Calculated properties

Formula; Space group; System; Functional; Remark; Result
BiSiTe3; R-3; substitutional antimony on the tellurium site (Sb_{Te}); r²SCAN+rVV10 with HSE06 band edges; -; "ε(-/0) − E_v 0.02 eV; E_c − ε(-/0) 1.22 eV"
wurtzite GaN; P63mc; B on Ga's site next to Be on Ga's site; HSE06 hybrid DFT; shallow levels aren't counted; "maximum stable charge 0 e; lowest stable charge state -1 e"
RbDyO2; R-3m; Dy vacancy; r²SCAN with HSE06 band edges; -; 300 K emission peak width (FWHM) for capture of a CBM electron by the -2 charge state 0.59 eV
10H-ZnS; -; zinc self-interstitial (Zn_{i}); r²SCAN with HSE06 band edges; further charges may be stable; "zero-phonon line (ZPL) for hole capture at q = +1 2.24 eV; relaxation energy for hole capture in charge state +1 0.84 eV; emission peak energy for radiative hole capture in charge state +1 1.40 eV; PL band width W(300 K) for hole capture by the +1 state 0.51 eV"
CoKP3O9; P-6c2; neutral vacant oxygen site (Va_{O}), site 12l at 0.07 0.41 0.12, O-rich; r²SCAN+U; -; ΔE_f 4.42 eV
Bi2Te3; Fmm2; -; r²SCAN+rVV10; -; "E_exfol 16.8 meV Å⁻²; E_exf 55 meV per atom; exfoliation energy from a more stable stacking 18.5 meV Å⁻²"
PtOF2; Pca21; substitutional chlorine on the fluorine site (Cl_{F}), site 4a at 0.16 0.73 0.17, in equilibrium with the phases into which the crystal would decompose; r²SCAN+rVV10 with HSE06 band edges; -; formation energy (charge 0, Fermi level at VBM) 0.91 eV
AlN; Fm-3m; interstitial N; r²SCAN with HSE06 band edges; -; "number of unpaired electrons per defect of charge +2 1; number of unpaired electrons per defect of charge +1 0.00; number of unpaired electrons per defect of charge 0 1; number of unpaired electrons per defect of charge -1 0.00"
Ti3AlC; Cmcm; (021) surface, ending in half a plane of Ti over Ti; r2SCAN meta-GGA; -; work function φ 3.65 eV
TiAg3Se4(111) slab; P-43m; terminated by 3 Ag over Se; r²SCAN+rVV10; -; work function φ 6.07 eV
Zn3P2S8; P-4n2; substitutional fluorine on the sulfur site (F_{S}), site 8i at 0.03 0.24 0.37; r²SCAN with HSE06 band edges; -; "ε(-/+) − E_v 1.89 eV; E_c − ε(-/+) 1.57 eV"
C10H12La2O16; P21/c; substitutional nitrogen on the oxygen site (N_{O}), site 4e at 0.03 0.7 0.1; r²SCAN+rVV10 with HSE06 band edges; -; "ε(0/+) − E_v 2.42 eV; E_c − ε(0/+) 3.11 eV; ε(-/0) − E_v 3.35 eV; E_c − ε(-/0) 2.18 eV"
ZrPO4F; C2/c; oxygen antisite on the fluorine site (O_{F}); r²SCAN with HSE06 band edges; further charges may be stable; "ε(-/0) − E_v 1.51 eV; E_c − ε(-/0) 4.63 eV"
half-Heusler NiYSb; -; substitutional oxygen on the antimony site (O_{Sb}); r²SCAN with HSE06 band edges; -; "ε(0/+) − E_v 0.11 eV; E_c − ε(0/+) 0.33 eV"
MnVTe4; P2/m; -; r²SCAN+rVV10; -; "E_exfol 22.4 meV Å⁻²; E_exf 92 meV per atom; exfoliation energy from a more stable stacking 23.8 meV Å⁻²; N(E_F) of the monolayer 0.30 per eV per atom; monolayer WF 5.10 eV"
PbIBr; Pnma; O on I's site; r²SCAN+rVV10 with HSE06 band edges; further charges may be stable; "ε(-/0) − E_v 0.73 eV; E_c − ε(-/0) 2.53 eV"